With r²SCAN, we obtain for Tl4O4C [No. 164] a formation enthalpy of -0.86 eV/atom. Calculations on FeAl2Ge [P21/c] with r²SCAN yield a theoretical Eg^dir of 0.44 eV. With r²SCAN, we obtain for Sr2Ge3 [No. 92] a mean atomic volume of 28.6 Å³/atom. With r²SCAN, we obtain for MnCaBa2Se4 [No. 62] a formation enthalpy of -1.98 eV/atom. Calculations on LaRuF7 [P21/c] (no spin) with r2SCAN+rVV10 yield a mass per unit volume of 5.34 g/cm³, a cohesive energy Ec of 4.91 eV/atom and a density of states at the Fermi level of 0.865 per eV per atom. With r2SCAN+rVV10, we obtain for SnZn2SbAsTe [No. 156] a formation enthalpy of -0.22 eV/atom. With r²SCAN, we obtain for the (114) surface of ordered ZnSn0.5Ge0.5P2 [No. 82] a surface energy γ of 0.95 J m⁻². With r2SCAN+rVV10, we obtain for CuAg2PO4 [No. 14] a formation enthalpy of -1.28 eV/atom.